Simulation summary

DFT (r2SCAN) gives Sn_Pb (site 1 of 2) in Pb2CaSrTe4 (#10) (on 1 of 8 sublattice sites) a substitution energy of 0.6 eV.
DFT (r2SCAN) predicts that Sb_Ir in post-perovskite calcium iridate (on 1 of 6 sublattice sites) (remark: doubtful) has a substitution energy of -2.4 eV.
DFT (r2SCAN) gives As_S (site 3 of 3) in Cd6S5Se (#47) (on 1 of 20 sublattice sites) a substitution energy of 2.4 eV.
r2SCAN-L gives Te_P in CoTa4P (#97) (on 1 of 4 sublattice sites) (remark: doubtful: it includes the strain energy of another functional's geometry) a substitution energy of 3.5 eV.
DFT-LDA predicts that Se_N in Zn2Ta3N (#213) (on 1 of 4 sublattice sites) (remark: doubtful: it includes the strain energy of another functional's geometry) has a substitution energy of 5.2 eV.
DFT (PBEsol) gives Co_Ni in Ni2PdPtSi2 (#99) (on 1 of 8 sublattice sites) a substitution energy of 0.1 eV.
DFT-LDA predicts that Pt substituting for W in 2H-WTe2 (P63/mmc) (1 in 8) (remark: doubtful: it includes the strain energy of another functional's geometry) has a substitution energy of 1.2 eV.
r2SCAN+SOC predicts that Sn_Ca in Ca2CuO3 (dicalcium cuprate) (#71) (on 1 of 10 sublattice sites) (remark: doubtful: it includes the strain energy of another functional's geometry) has a substitution energy of 5.1 eV.